| crystal | space group | functional | intensity reflection coefficient at 450 nm [%] | intensity reflection coefficient at 550 nm [%] | intensity reflection coefficient at 633 nm [%] | intensity reflection coefficient at 650 nm [%] |
|---|---|---|---|---|---|---|
| Ca2RhIrGe2 | Ibam, No. 72 | DFT (r2SCAN) | 36 | 47 | 48 | 48 |
| PtAuTe4 | C2/m, No. 12 | r2SCAN+rVV10 | 66 | 74 | 76 | 76 |
| LaNiSi3 | I4mm, No. 107 | DFT (r2SCAN) | 55 | 56 | 57 | 57 |
| Ti5Ir4Zn | P4/mmm, No. 123 | DFT (r2SCAN) | 48 | 46 | 47 | 47 |
| Ru2FeSn | Fm-3m, No. 225 | DFT (r2SCAN) | 58 | 61 | 54 | 53 |
| SrPdCuP2 | I-4m2, No. 119 | DFT (r2SCAN) | 37 | 41 | 43 | 43 |
| Y3MgAgAu2In2 | Amm2, No. 38 | DFT (r2SCAN) | 51 | 54 | 58 | 59 |
| Ca2MgPt2Ga3 | Cm | DFT (r2SCAN) | 50 | 49 | 58 | 61 |
| Y2AlSn2 | Immm, No. 71 | DFT (r2SCAN) | 51 | 49 | 52 | 53 |
| Y5Ni3 | P63/mcm, No. 193 | DFT (r2SCAN) | 57 | 53 | 55 | 54 |
| TiIrTe4 | P2/m, No. 10 | r2SCAN+rVV10 | 42 | 42 | 44 | 43 |
| Hf2AgC | Cmcm | DFT (r2SCAN) | 41 | 51 | 55 | 55 |
| La3Ag2Al9 | Immm | DFT (r2SCAN) | 59 | 61 | 61 | 61 |
| TbNi2Ge2 | I4/mmm, No. 139 | DFT (r2SCAN) | 40 | 38 | 41 | 43 |
| Ni3InAs | Pbcm, No. 57 | DFT (r2SCAN) | 43 | 48 | 54 | 55 |
| NbPt6Ag | P4/mmm, No. 123 | DFT (r2SCAN) | 68 | 67 | 67 | 66 |
| Ta6MnIn | Pm-3, No. 200 | DFT (r2SCAN) | 57 | 63 | 66 | 65 |
| Ca2Co2RhIr2B4 | Fmmm | DFT (r2SCAN) | 46 | 47 | 50 | 51 |
| ZrTiSi2 | P21/m, No. 11 | DFT (r2SCAN) | 45 | 47 | 50 | 51 |
| InSn4 | Immm, No. 71 | DFT (r2SCAN) | 86 | 85 | 83 | 82 |
| LaNi5Cu7 | Imm2, No. 44 | DFT (r2SCAN) | 55 | 56 | 58 | 58 |
| Zn3Ga | I4/mmm, No. 139 | DFT (r2SCAN) | 82 | 78 | 88 | 90 |
| Y3AgIn5 | P-62m, No. 189 | DFT (r2SCAN) | 56 | 51 | 52 | 53 |
| Sc4BBr3Cl2 | C2/m | DFT (r2SCAN) | 16 | 24 | 30 | 30 |